DFT results

Task: estimate the LDA result for a 2D form of ZrTiSe3Te (#6) (1 monolayer) (remark: doubtful: differences from other cells or methods may come from unequal k-meshes, smearings or other settings).
Answer: density of states within about 0.2 eV of the Fermi level 0.254 states/eV per atom

Task: estimate the PBE result for the (10-11) surface of hexagonal GeSb2Te4 (R-3m) (3.7 Å film) (remark: doubtful).
Answer: density of states within about 0.2 eV of the Fermi level 0.522 states/eV per atom

Task: estimate the LDA result for YCBr (#12).
Answer: density of states within about 0.2 eV of the Fermi level 0.273 states/eV per atom

Task: estimate the LDA result for the (110) surface of TiCoCuAl (Pmm2) (6.5 Å film).
Answer: density of states within about 0.2 eV of the Fermi level 0.958 states/eV per atom

Q: What does r²SCAN give for Heusler VCo2Al(110) (t_film = 8.0 Å) (remark: doubtful)?
A: The density of states within about 0.2 eV of the Fermi level is 0.544 states/eV per atom, the spin polarisation near the Fermi level is 8.62 % and the largest spin moment on one atom is 1.044 μB.

Q: What does r²SCAN give for TaWN2(11-20) (#187) (t_film = 5.8 Å)?
A: The density of states within about 0.2 eV of the Fermi level is 0.506 states/eV per atom.

Task: estimate the PBEsol result for the (010) surface of Ta3CN2 (Amm2) (13.5 Å film).
Answer: density of states within about 0.2 eV of the Fermi level 0.387 states/eV per atom

Task: estimate the PBEsol result for the (010) surface of WMoSi4 (Cmmm) (7.9 Å film).
Answer: density of states within about 0.2 eV of the Fermi level 0.492 states/eV per atom

Q: What does vdW-DF give for a 2D form of NbSSe (#160) (thickness of 4 layers)?
A: The density of states within about 0.2 eV of the Fermi level is 0.906 states/eV per atom.

Q: What does PBEsol give for TaWMo(11-20) (#156) (t_film = 6.8 Å)?
A: The density of states within about 0.2 eV of the Fermi level is 0.994 states/eV per atom.

Q: What does WC give for β-Co(111) (t_film = 6.0 Å)?
A: The density of states within about 0.2 eV of the Fermi level is 1.329 states/eV per atom, the spin polarisation near the Fermi level is -78.02 % and the largest spin moment on one atom is 1.713 μB.

Q: What does WC give for WMoC (#156)?
A: The density of states within about 0.2 eV of the Fermi level is 0.456 states/eV per atom and the mean Fermi velocity is 6.662 10⁵ m/s.

Q: What does PBEsol give for the (100) surface of Hf4AuZn (C2/m) (17.0 Å film)?
A: The density of states within about 0.2 eV of the Fermi level is 1.138 states/eV per atom.

Q: What does r²SCAN give for the (001) surface of Nb2MoSi6 (C222) (6.5 Å film)?
A: The density of states within about 0.2 eV of the Fermi level is 0.881 states/eV per atom.

Task: estimate the LDA result for a (0001) slab of VSi2 (roughly 8 Å in thickness, outermost V sites occupied by Nb).
Answer: density of states within about 0.2 eV of the Fermi level 0.771 states/eV per atom

Q: What does PBE give for the (001) surface of Hf2TiC3 (Immm) (14.3 Å film)?
A: The density of states within about 0.2 eV of the Fermi level is 0.270 states/eV per atom.

Task: estimate the PBE result for InCu3O2 (R-3m) (remark: doubtful).
Answer: density of states within about 0.2 eV of the Fermi level 0.053 states/eV per atom

Q: What does PBE give for D019 Mg0.75Cd0.25(10-11) (t_film = 14.9 Å)?
A: The density of states within about 0.2 eV of the Fermi level is 0.378 states/eV per atom.

Task: estimate the PBE result for Fe2Co3(001) (#139) (t_film = 21.2 Å).
Answer: density of states within about 0.2 eV of the Fermi level 0.679 states/eV per atom, spin polarisation near the Fermi level -54.09 % and largest spin moment on one atom 2.733 μB

Q: What does PBE give for Zr3NbC4 (#166)?
A: The density of states within about 0.2 eV of the Fermi level is 0.272 states/eV per atom.

Q: What does PBE give for Au2Cu5(100) (#12) (t_film = 4.4 Å)?
A: The density of states within about 0.2 eV of the Fermi level is 0.334 states/eV per atom.

Q: What does PBEsol give for TiRuNiAl(110) (#99) (t_film = 10.7 Å)?
A: The density of states within about 0.2 eV of the Fermi level is 0.436 states/eV per atom.

Q: What does LDA give for a 2D form of NbWS2Te2 (#8) (thickness of 2 layers)?
A: The density of states within about 0.2 eV of the Fermi level is 0.663 states/eV per atom.

Q: What does PBE+D3(BJ) give for a (10-11) slab of Mg (roughly 11 Å in thickness, outermost Mg sites occupied by Li)?
A: The density of states within about 0.2 eV of the Fermi level is 0.455 states/eV per atom.